First-principles data

## 4H-carborundum, niobium substituting for silicon (Nb_Si), 4H polytype, quasi-cubic (k) Si site, charge +1, no free-carrier scattering, 1e20 defects/cm³, averaged over directions
HSE06 (partly with r2SCAN force constants) + T-matrix and Boltzmann transport results
remark: the same calculation in r2SCAN missed its lab check on dopants that give free carriers; from a small supercell, whose images affect the defect strongly
phonon thermal conductivity at 300 K with the defect's mass mismatch but unchanged force constants: 206 W/m-K

## IGZO [R3m, rhombohedral], boron substituting for gallium (B_Ga), ordered model, neutral, 1e20 defects/cm³, averaged over directions
PBEsol (partly with r2SCAN force constants) + T-matrix and Boltzmann transport results
remark: the same calculation in r2SCAN missed its lab check; the real, disordered material conducts heat much less well
phonon thermal conductivity at 300 K with the defect's mass mismatch but unchanged force constants: 22.5 W/m-K
lattice thermal conductivity κL at 300 K including only the force-constant perturbation of the defect: 19.4 W/m-K

## zinc-blende indium(III) phosphide, arsenic substituting for indium (As_In), neutral
r2SCAN + T-matrix and Boltzmann transport results
remark: this method missed its lab check
phononic thermal conductivity at 300 K with 1 × 10¹⁷ defects per cubic centimeter: 62.6 W/m-K
lattice thermal conductivity κL (300 K, 1e18 defects/cm³): 54.0 W/m-K
300 K lattice thermal conductivity at a defect density of 1E19 cm-3: 35.1 W/m-K
phonon thermal conductivity at 300 K and a defect density of 1 × 10²⁰ cm⁻³: 16.5 W/m-K
lattice thermal conductivity (LTC) with 1 × 10^21 defects/cm^3 at T = 300 K: 5.62 W/m-K

## wurtzite AlN [P63mc], interstitial Si, charge +2, no free-carrier scattering, 1e20 defects/cm³
HSE06 (partly with r2SCAN force constants) + T-matrix and Boltzmann transport results
remark: the same calculation in r2SCAN missed its lab check on dopants that give free carriers; the defect's scattering is probably a little low; rough, as a distortion around the defect is nearly unstable
κL (⊥ c, 300 K): 120 W/m-K
lattice contribution to the thermal conductivity in the c direction at 300 K: 99.8 W/m-K

## diamond (carbon), substitutional selenium atom (Se_C), charge +2, no free-carrier scattering
HSE06 (partly with r2SCAN force constants) + T-matrix and Boltzmann transport results
remark: the same calculation in r2SCAN missed its lab check on dopants that give free carriers; rough, as it's largely extrapolated to long waves; from a small supercell, whose images affect the defect strongly
lattice thermal conductivity (LTC) with 1 × 10^21 defects/cm^3 at T = 300 K: 183 W/m-K

## MgO [Fm-3m], B on Mg's site, charge -1, B relaxed off the site, no free-carrier scattering, 1e20 defects/cm³
r2SCAN + T-matrix and Boltzmann transport results
remark: this method missed its lab check on dopants that give free carriers
phonon thermal conductivity at 300 K with the defect's mass mismatch but unchanged force constants: 51.4 W/m-K

## zinc-blende GeSi [F-43m], Se on Ge's site, ordered model, charge +2, no free-carrier scattering
HSE06 (partly with r2SCAN force constants) + T-matrix and Boltzmann transport results
remark: the same calculation in r2SCAN missed its lab check on dopants that give free carriers; from a small supercell, whose images affect the defect strongly; the real, disordered material conducts heat much less well
phononic thermal conductivity at 300 K with 1 × 10¹⁷ defects per cubic centimeter: 133 W/m-K
lattice thermal conductivity κL (300 K, 1e18 defects/cm³): 132 W/m-K
300 K lattice thermal conductivity at a defect density of 1E19 cm-3: 128 W/m-K
phonon thermal conductivity at 300 K and a defect density of 1 × 10²⁰ cm⁻³: 100 W/m-K
lattice thermal conductivity (LTC) with 1 × 10^21 defects/cm^3 at T = 300 K: 45.6 W/m-K

## α-gallium(III) nitride, chlorine substituting for nitrogen (Cl_N), charge +2, no free-carrier scattering, 1e20 defects/cm³
r2SCAN + T-matrix and Boltzmann transport results
remark: this method missed its lab check on dopants that give free carriers; the defect's scattering is probably a little low
κL (⊥ c, 300 K): 121 W/m-K
lattice contribution to the thermal conductivity in the c direction at 300 K: 118 W/m-K

## zinc-blende gallium(III) arsenide, manganese substituting for gallium (Mn_Ga), charge -1, 5 unpaired electrons, no free-carrier scattering, 1e20 defects/cm³
PBEsol (partly with r2SCAN force constants) + T-matrix and Boltzmann transport results
remark: the same calculation in r2SCAN missed its lab check on dopants that give free carriers; leaves out scattering by the defect's spin or reorientation
phonon thermal conductivity at 300 K with the defect's mass mismatch but unchanged force constants: 35.3 W/m-K

## rutile SnO2 [P42/mnm], Ta on Sn's site, charge +1, no free-carrier scattering, 1e20 defects/cm³
HSE06 (partly with r2SCAN force constants) + T-matrix and Boltzmann transport results
remark: the same calculation in r2SCAN missed its lab check on dopants that give free carriers; the defect's scattering is probably a little low
κL (⊥ c, 300 K): 32.6 W/m-K
lattice contribution to the thermal conductivity in the c direction at 300 K: 48.2 W/m-K

## corundum (aluminium oxide), nitrogen substituting for oxygen (N_O), charge -1, no free-carrier scattering, 1e20 defects/cm³, averaged over directions
PBEsol (partly with r2SCAN force constants) + T-matrix and Boltzmann transport results
remark: the same calculation in r2SCAN missed its lab check on dopants that give free carriers; the defect's scattering is probably a little low
κ_lat at 300 K with boundary scattering (L = 20 nm): 12.2 W/m-K
κ_lat at 300 K with boundary scattering (L = 100 nm): 20.4 W/m-K
κ_lat at 300 K with boundary scattering (L = 1000 nm): 30.0 W/m-K

## β-trisilicon tetranitride, gold substituting for silicon (Au_Si), charge -3, Au relaxed off the site, no free-carrier scattering, 1e20 defects/cm³, averaged over directions
HSE06 (partly with r2SCAN force constants) + T-matrix and Boltzmann transport results
remark: the same calculation in r2SCAN missed its lab check on dopants that give free carriers; this method makes the pure crystal's conductivity far too high
phonon thermal conductivity at 300 K with the defect's mass mismatch but unchanged force constants: 66.4 W/m-K

## monoclinic gallia, beryllium substituting for gallium (Be_Ga), tetrahedral Ga site, charge -1, no free-carrier scattering, averaged over directions
r2SCAN + T-matrix and Boltzmann transport results
remark: this method missed its lab check on dopants that give free carriers; the defect's scattering is probably a little low; the change in the bonds probably reaches beyond the atoms calculated
phononic thermal conductivity at 300 K with 1 × 10¹⁷ defects per cubic centimeter: 18.7 W/m-K
lattice thermal conductivity κL (300 K, 1e18 defects/cm³): 18.7 W/m-K
300 K lattice thermal conductivity at a defect density of 1E19 cm-3: 18.5 W/m-K
phonon thermal conductivity at 300 K and a defect density of 1 × 10²⁰ cm⁻³: 17.2 W/m-K
lattice thermal conductivity (LTC) with 1 × 10^21 defects/cm^3 at T = 300 K: 12.1 W/m-K

## bixbyite indium sesquioxide [Ia-3, cubic], copper substituting for indium (Cu_In), S6-symmetric In site, neutral, 2 unpaired electrons, 1e20 defects/cm³
HSE06 (partly with r2SCAN force constants) + T-matrix and Boltzmann transport results
remark: the same calculation in r2SCAN missed its lab check; leaves out scattering by the defect's spin or reorientation
phonon thermal conductivity at 300 K with the defect's mass mismatch but unchanged force constants: 12.5 W/m-K
lattice thermal conductivity κL at 300 K including only the force-constant perturbation of the defect: 12.5 W/m-K

## B4 ZnO, B on Zn's site, charge +1, no free-carrier scattering, 1e20 defects/cm³, averaged over directions
HSE06 (partly with r2SCAN force constants) + T-matrix and Boltzmann transport results
remark: the same calculation in r2SCAN missed its lab check on dopants that give free carriers; the defect's scattering is probably a little low
lattice thermal conductivity κL at 300 K including only the force-constant perturbation of the defect: 42.4 W/m-K

## germanium-I, substitutional carbon atom (C_Ge), neutral
r2SCAN + T-matrix and Boltzmann transport results
remark: this method missed its lab check
phononic thermal conductivity at 300 K with 1 × 10¹⁷ defects per cubic centimeter: 60.4 W/m-K
lattice thermal conductivity κL (300 K, 1e18 defects/cm³): 60.1 W/m-K
300 K lattice thermal conductivity at a defect density of 1E19 cm-3: 58.0 W/m-K
phonon thermal conductivity at 300 K and a defect density of 1 × 10²⁰ cm⁻³: 46.9 W/m-K
lattice thermal conductivity (LTC) with 1 × 10^21 defects/cm^3 at T = 300 K: 26.2 W/m-K

## c-boron monoarsenide, chromium substituting for boron (Cr_B), neutral, 3 unpaired electrons, 1e20 defects/cm³
r2SCAN + T-matrix and Boltzmann transport results
remark: this method missed its lab check; leaves out scattering by the defect's spin or reorientation; rough, as an atom is too loosely held to be harmonic
phonon thermal conductivity at 300 K with the defect's mass mismatch but unchanged force constants: 359 W/m-K
lattice thermal conductivity κL at 300 K including only the force-constant perturbation of the defect: 64.3 W/m-K